When Mn on the C site in 3C-SiC (charge state +2, 3 unpaired electrons, off-site Mn resembling a vacancy-interstitial pair, free-carrier scattering neglected, defect concentration 1 × 10²⁰ cm⁻³) is calculated with r2SCAN + T-matrix and Boltzmann transport (remark: this method missed its lab check on dopants that give free carriers; the defect's scattering is probably a little low; leaves out scattering by the defect's spin or reorientation; may not be converged in the phonon mesh), the relative reduction in κph (300 K) is 65 % and the thermal resistivity increment ΔW (300 K) is 3.7 m K/kW. When a vacancy on the O sublattice of m-hafnium oxide (3-fold O site, q = 0, 1e20 cm⁻³ defects, isotropic average) is calculated with HSE06 (partly with r2SCAN force constants) + T-matrix and Boltzmann transport (remark: the same calculation in r2SCAN missed its lab check; the host's anharmonic force constants fit less well than usual; a lower structure may have been missed; this charge state may not be the stable one), the relative reduction in κph (300 K) is 12 % and the thermal resistivity increment ΔW (300 K) is 10 m K/kW. We ran PBEsol (partly with r2SCAN force constants) + T-matrix and Boltzmann transport on interstitial oxygen (Oᵢ) in zincblende aluminum phosphide (space group F4̄3m) (charge state -2, free-carrier scattering neglected, defect concentration 1 × 10²⁰ cm⁻³) (remark: the same calculation in r2SCAN missed its lab check on dopants that give free carriers; the defect's scattering is probably a little low) and found that its relative reduction in κph (300 K) is 48 % and its thermal resistivity increment ΔW (300 K) is 11 m K/kW. When indium-site lead (Pb_In) in ZB indium phosphide (charge state +1, free-carrier scattering neglected, defect concentration 1 × 10²⁰ cm⁻³) is calculated with r2SCAN + T-matrix and Boltzmann transport (remark: this method missed its lab check on dopants that give free carriers; the defect's scattering is probably a little low), the relative reduction in κph (300 K) is 56 % and the thermal resistivity increment ΔW (300 K) is 20 m K/kW. When zinc-site silicon (Si_Zn) in ZnInGaO₄ (indium gallium zinc oxide) (space group R3m) (orientationally averaged, ordered configuration, 1×10²⁰ cm⁻³ defects in the +2 charge state, without scattering by free carriers) is calculated with PBEsol (partly with r2SCAN force constants) + T-matrix and Boltzmann transport (remark: the same calculation in r2SCAN missed its lab check on dopants that give free carriers; the defect's scattering is probably a little low; the real, disordered material conducts heat much less well; probably a little high, from the phonon mesh), the relative reduction in κph (300 K) is 25 % and the thermal resistivity increment ΔW (300 K) is 15 m K/kW. When Cl on As's site in zinc-blende AlAs (space group F-43m) (charge +2, no free-carrier scattering, 1e20 defects/cm³) is calculated with PBEsol (partly with r2SCAN force constants) + T-matrix and Boltzmann transport (remark: the same calculation in r2SCAN missed its lab check on dopants that give free carriers; the defect's scattering is probably a little low; rough, as an atom is too loosely held to be harmonic), the relative reduction in κph (300 K) is 75 % and the thermal resistivity increment ΔW (300 K) is 43 m K/kW. When magnesium-site barium (Ba_Mg) in periclase (magnesium oxide) (neutral, defect concentration 1 × 10²⁰ cm⁻³) is calculated with PBEsol (partly with r2SCAN force constants) + T-matrix and Boltzmann transport (remark: the same calculation in r2SCAN missed its lab check), the relative reduction in κph (300 K) is 37 % and the thermal resistivity increment ΔW (300 K) is 11 m K/kW. When beryllium-site zinc (Zn_Be) in α-beryllium oxide (charge state -2, free-carrier scattering neglected, defect concentration 1 × 10²⁰ cm⁻³, directionally averaged) is calculated with HSE06 (partly with r2SCAN force constants) + T-matrix and Boltzmann transport (remark: the same calculation in r2SCAN missed its lab check on dopants that give free carriers; the defect's scattering is probably a little low), the relative reduction in κph (300 K) is 71 % and the thermal resistivity increment ΔW (300 K) is 6.4 m K/kW.